Calculated properties

- NiSnN₂ (I4̄2d): PBEsol+DMFT largest paramagnetic-state d-shell local moment at long times 1.752 μB, largest equal-time local magnetic moment of any d shell 1.842 μB